Simulation summary

- ZnHPO4·H2O (P1): r²SCAN+rVV10 shear modulus 17 GPa, elastic modulus 45 GPa
- CdMnAl4Se8 (P-4): r²SCAN+rVV10 shear modulus 21 GPa, elastic modulus 55 GPa
- Ba2As2O7 (barium pyroarsenate) (P-1): r2SCAN meta-GGA shear modulus 21 GPa, elastic modulus 55 GPa
- Sc3AsS2 (Immm): r2SCAN meta-GGA shear modulus 63 GPa, elastic modulus 155 GPa
- Li2GeO3 (C2/c): r2SCAN meta-GGA shear modulus 90 GPa, elastic modulus 218 GPa
- Ti4ON (Fdd2): r2SCAN meta-GGA shear modulus 111 GPa, elastic modulus 282 GPa
- Ta2Fe3Ge (P63/mmc): r2SCAN meta-GGA shear modulus 105 GPa, elastic modulus 266 GPa
- Ni4InSb (P-6m2): r2SCAN meta-GGA shear modulus 38 GPa, elastic modulus 105 GPa
- Ag2CdSiTe4 (I-4): r2SCAN meta-GGA shear modulus 14 GPa, elastic modulus 39 GPa
- Sc3Rh2Ga9 (Immm): r2SCAN meta-GGA shear modulus 65 GPa, elastic modulus 164 GPa
- Nb2O2(Se2O5)(SeO3)2 (P1): r²SCAN+rVV10 shear modulus 27 GPa, elastic modulus 67 GPa
- γ-indium sesquiselenide: r²SCAN+rVV10 shear modulus 14 GPa, elastic modulus 35 GPa